First-principles data

According to DFT (PBEsol), Y2Al5InN8 in R-3m has a hole mass (harmonic mean over directions) of 0.663 m_e and a highest zone-centre vibration of the computed cell of 713.1 cm⁻¹.
At the DFT (PBEsol) level, Mg4SiGe3N8 in P1 (remark: doubtful) shows a hole mass (harmonic mean over directions) of 1.746 m_e.
At the DFT (PBE) level, In2Sb2SeTe5 in Cm shows a hole mass (harmonic mean over directions) of 0.420 m_e.
At the DFT (r2SCAN) level, Sr$_{3}$ZrHfTiO$_{9}$ in Amm2 shows a hole mass (harmonic mean over directions) of 1.426 m_e.
According to LAK, MgCl$_{2}$ in Pna2$_{1}$ (remark: doubtful) has a hole mass (harmonic mean over directions) of 4.882 m_e.
According to TPSS, ordered MgSi$_{0.5}$Ge$_{0.5}$O$_{3}$ in Cm has a hole mass (harmonic mean over directions) of 2.774 m_e.
At the GLLB-SC level, Zr2TiS3Se3 in R3 shows a hole mass (harmonic mean over directions) of 0.301 m_e.
According to DFT (PBE), CdI2-type GeI$_{2}$ (remark: doubtful) has a hole mass (harmonic mean over directions) of 0.892 m_e.
According to DFT (PBEsol), HfGeTi2O8 in I-4m2 has a hole mass (harmonic mean over directions) of 1.943 m_e.
According to DFT (r2SCAN), ordered Ga$_{0.8}$Al$_{0.2}$Sb$_{0.4}$As$_{0.6}$ in Cm has a hole mass (harmonic mean over directions) of 0.115 m_e and an energy of mixing from Ga4AlSb5 and Ga4AlAs5 in the Imm2 structure of 21.68 meV/atom.
According to r²SCAN+D3(BJ), ordered SnS$_{0.5}$Se$_{1.5}$ in P2$_{1}$/m has a hole mass (harmonic mean over directions) of 0.449 m_e.
At the PBE+D3(BJ) level, a 2D slab of ordered GaTe$_{0.5}$Se$_{0.5}$ in P3m1 (4 layers) shows a hole mass (harmonic mean over directions) of 1.583 m_e.
According to DFT (r2SCAN), Al$_{6}$P$_{3}$Sb$_{2}$As in Pm (remark: doubtful) has a hole mass (harmonic mean over directions) of 0.291 m_e.
At the DFT (PBEsol) level, ordered LiGaTe$_{0.5}$Se$_{1.5}$ in Fmm2 (remark: doubtful) shows a hole mass (harmonic mean over directions) of 0.857 m_e.
According to r²SCAN+D3(BJ), a sheet of 2H-SnS2 in P-3m1 (3 layers) has a hole mass (harmonic mean over directions) of 0.660 m_e.
At the PBE+D3 level, Na$_{3}$BaSr$_{2}$P$_{3}$ in Amm2 shows a hole mass (harmonic mean over directions) of 0.294 m_e and an energy of mixing from NaSrP and NaBaP in the P-62m structure of 2.327 meV/atom.
According to PBE+rVV10L, ScGa$_{2}$AlO$_{6}$ in R3 (remark: doubtful) has a hole mass (harmonic mean over directions) of 2.063 m_e.
According to DFT (PBEsol), CaAl$_{2}$SnO$_{6}$ in R$\bar{3}$ has a hole mass (harmonic mean over directions) of 2.273 m_e, a shear modulus (Hill average) of 67.97 GPa, a Young's modulus (Hill average) of 171.7 GPa, an elastic constant C11 of 310.3 GPa, an elastic constant C12 of 92.56 GPa and an elastic constant C13 of 43.25 GPa.
At the vdW-DF-C09 level, ordered Sn$_{0.75}$Ge$_{0.25}$SSe in P3m1 shows a hole mass (harmonic mean over directions) of 0.710 m_e.
At the DFT (PBEsol) level, Mg3ZnSi4O12 in C2 (remark: doubtful) shows a hole mass (harmonic mean over directions) of 4.447 m_e.
According to DFT (PBE), SrPbS$_{2}$O$_{8}$ in Pmc2$_{1}$ has a hole mass (harmonic mean over directions) of 1.843 m_e.
According to PBE+D3(BJ), AlGa3Te2Se2 in P3m1 has a hole mass (harmonic mean over directions) of 0.185 m_e, a shear modulus (Hill average) of 17.70 GPa, a Young's modulus (Hill average) of 44.10 GPa, a highest zone-centre vibration of the computed cell of 385.6 cm⁻¹ and an energy of mixing from Ga2TeSe and Al2TeSe in the P-6m2 structure of -15.07 meV/atom.
According to rev-vdW-DF2, a 2D slab of TiPt$_{2}$S$_{2}$Se$_{4}$ in Cm (1 layer) has a hole mass (harmonic mean over directions) of 0.288 m_e.
At the DFT (PBE) level, Ti$_{2}$N$_{2}$O in Cmc2$_{1}$ (remark: doubtful) shows a hole mass (harmonic mean over directions) of 1.826 m_e.
According to DFT-LDA, a 2D slab of hexagonal CdH$_{2}$O$_{2}$ (1 layer) (remark: doubtful) has a hole mass (harmonic mean over directions) of 1.155 m_e.
At the DFT (PBEsol) level, Sb4SeS3I4 in Pm shows a hole mass (harmonic mean over directions) of 0.814 m_e.
At the DFT (PBEsol) level, GeSn2Si3N8 in Pm (remark: doubtful) shows a hole mass (harmonic mean over directions) of 1.792 m_e.
According to rev-vdW-DF2, a 2D slab of Ge$_{2}$BiSb$_{3}$Te$_{8}$ in Pm (1 layer) has a hole mass (harmonic mean over directions) of 0.328 m_e.
According to DFT (PBE), Pb2LaNbS5O in Pmm2 has a hole mass (harmonic mean over directions) of 0.507 m_e.
At the revPBE level, HgZn3TeSe3 in Cm shows a hole mass (harmonic mean over directions) of 0.194 m_e.
According to r²SCAN+D3(BJ), a 2D slab of ordered CdI$_{1.5}$Cl$_{0.5}$ in R$\bar{3}$m (2 layers) (remark: doubtful) has a hole mass (harmonic mean over directions) of 0.617 m_e.
According to DFT (r2SCAN), LiGaAsI in R3m (remark: doubtful) has a hole mass (harmonic mean over directions) of 0.194 m_e.